We ran hybrid DFT (HSE06) on a chromium atom occupying a gallium lattice site (Cr_Ga) in zinc-blende GaP (F-43m) (charge -2, spin 5/2, about Td symmetry, nucleus: Ga with 4 P at 2.31 to 2.38 Å, 3.83 Å from the atom with the most spin, mean of 12 alike) (remark: the isotropic part lacks core polarization) and found that its ⁶⁹Ga A-tensor eigenvalue of least magnitude is 33.7 MHz, its intermediate-magnitude principal value of the ⁶⁹Ga hyperfine tensor is 33.9 MHz and its largest-magnitude principal value of the ⁶⁹Ga hyperfine tensor is 35.7 MHz.
When Zn diffusion along the coincidence interface of Ru(0001) with O-terminated α-quartz SiO2(0001) (matched at 13:4 surface cells, rotated by 13.9°, SiO2 strained by -0.9% and -0.9%) is calculated with DFT (r2SCAN) (remark: this method missed its lab check; an idealized interface; metastable, as the host can rebuild around the defect), the activation energy for diffusion along [2-1-10] (including any defect formation energy) is 1.22 eV, the activation energy for diffusion along [01-10] (including any defect formation energy) is 1.22 eV, the activation energy in the easiest direction minus the bulk value is -3.49 eV and the minimum Qgb plus segregation energy, relative to lattice diffusion is -4.83 eV.
When the reaction H(g) + CH3* → CH4(g) (abstraction by a radical) at a surface C atom on otherwise hydrogen-terminated diamond(110) (a neighbouring C bears H, 1.07 nm² cell) is calculated with transition-state theory on RPBE//r2SCAN+rVV10 (remark: r2SCAN+rVV10 missed its lab check on barriers), the log10 r (r in s⁻¹ per free site), from the gas phase at 1 Torr and 700 °C is 1.2, the log10 r (r in s⁻¹ per free site), from the gas phase at 1 Torr and 900 °C is 1.9 and the log10 r (r in s⁻¹ per free site), from the gas phase at 1 Torr and 1100 °C is 2.4.
We ran ωB97M-V/SMD//B3LYP-D4 on hydrolysis of SiF3–NHCH3 (a cluster mimicking SiCN) at the Si–N bond promoted by H3PO4(aq) (3 further explicit waters, etchant at 1 mol/L, associative path) (remark: this method missed its lab check; the change with temperature is unreliable; ωB97M-V's Si-N barriers are far below those from measured etch rates) and found that its Gibbs free energy of activation ΔG‡ at 80 °C for the greatest climb from the reactants or any previously reached minimum is 59.8 kJ mol⁻¹, its log10 of the reaction rate per bond in 1/s from the Eyring equation at 80 °C with 1 M etchant is 4.0, its Gibbs free energy of activation ΔG‡ at 160 °C for the greatest climb from the reactants or any previously reached minimum is 57.2 kJ mol⁻¹ and its log10 of the reaction rate per bond in 1/s from the Eyring equation at 160 °C with 1 M etchant is 6.1.
When an O atom (bonded to 2 In and 1 Zn at 2.04 to 2.18 Å) in amorphous indium zinc oxide with an atomic In:Zn ratio of 2:1 (defect-free, quenched sample 4) is calculated with r2SCAN with semicore states (remark: such values missed their lab check; a learned potential made the glass), the ¹⁷O C_Q is 3.79 MHz.
When the aqueous cleavage of the Si-O bond of Si(CH=CH2)(CH3)2-OSiH3 (a cluster model of a silylated oxide or low-k film) by H3PO4 (3 further explicit waters, etchant at 1 mol/L, direct path with no adduct) is calculated with ωB97M-V/C-PCM//B3LYP-D4 (remark: this method missed its lab check), the Gibbs free energy of activation ΔG‡ at 25 °C for the greatest climb from the reactants or any previously reached minimum is 105.6 kJ mol⁻¹ and the log10 of the reaction rate per bond in 1/s from the Eyring equation at 25 °C with 1 M etchant is -5.7.
When the etch reaction CaF2(s) + 2 CH3OH(g) → Ca(OCH3)2(g) + 2 HF(g) of bulk CaF2 (Fm-3m) is calculated with HSE06-D3(BJ)//r2SCAN+rVV10 (remark: only r2SCAN+rVV10 has a lab check's verdict), the overall reaction energy, normalized per atom removed is 5.84 eV.
We ran r2SCAN-D4//rev-vdW-DF2 on the sublimation Ti2(hmds)2(C3H9NSi)2(NMe2)2(s) → Ti2(hmds)2(C3H9NSi)2(NMe2)2(g) (C3H9NSi has SMILES C[Si](C)(C)[N-2]) (molecular crystal, space group C2/c, 2 formula units per primitive cell) (remark: the same calculation in rev-vdW-DF2 missed its lab check on differences between like compounds) and found that its sublimation energy excluding zero-point and thermal contributions is 156.3 kJ mol⁻¹, its ΔH_subl at 298 K (est., static energy less 2RT) is 151.3 kJ mol⁻¹ and its D4 dispersion contribution to the static sublimation energy is 114.8 kJ mol⁻¹.
We ran rev-vdW-DF2 on MoI4 adsorbed on Si-terminated Mo3Si(110) precovered with 14.8 H per nm² (1.35 nm² cell) (remark: the layer rearranges into a higher form than its reference, and a lower one may exist; an adsorbed state may be short-lived) and found that its shortest Mo_ads–Mo_surf distance is 2.38 angstrom, its minimum bond length from adsorbed-species molybdenum to surface silicon is 2.60 angstrom, its minimum bond length from adsorbed-species iodine to surface silicon is 2.69 angstrom, its minimum bond length from adsorbed-species iodine to surface molybdenum is 2.91 angstrom and its largest Mo-I bond length inside the adsorbate is 2.88 angstrom.
We ran hybrid DFT (HSE06) on an O atom (bonded to 1 P at 1.63 Å and 1 Si at 1.64 Å with an angle of 135°; bonded to the added P; 5.6 Å into the amorphous SiO2 from the other interface) at a Si dangling bond (backed by three O) with P in place of the Si (charge 0; 5.9 Å into the amorphous SiO2 from the interface) in a stack of SiO2/Si(001) structure after nitridation (remark: one small model of the interface) and found that its ground-state IAO charge of O is -0.86 e.
We ran BEEF-vdW on rev-vdW-DF2 geometries on an ordered monolayer of the phosphonic acid C8H19O3P (R-PO(OH)2 → RPO3H* + H*, R = octyl, H* on a surface anion) on clean rutile GeO2 (110) surface (4.2 molecules per nm², 3 per cell) (remark: not checked against measurements; sensitive to the slab's thickness; not every molecule is bonded to the surface; a proton has passed between the heads, so the equation gives their average form) and found that its grafting energy per molecule from the vapour onto the ungrafted surface (favourable when negative) is -2.30 eV.
We ran transition-state theory with Eckart tunneling on CCSD(T)//ωB97X-D3(BJ) on the gas-phase formation of GeI4 and H2 from GeHI3 and HI by protonolysis (remark: the same calculation in ωB97M-V missed its lab check on rates; its basis overbinds saddles with such heavy atoms, so the barrier is probably too low) and found that its log10 of the high-pressure-limit rate constant (cm³ molecule⁻¹ s⁻¹) at 100 °C is -38.5, its log10 of the high-pressure-limit rate constant (cm³ molecule⁻¹ s⁻¹) at 200 °C is -33.2, its log10 of the high-pressure-limit rate constant (cm³ molecule⁻¹ s⁻¹) at 300 °C is -29.7 and its log10 of the high-pressure-limit rate constant (cm³ molecule⁻¹ s⁻¹) at 400 °C is -27.3.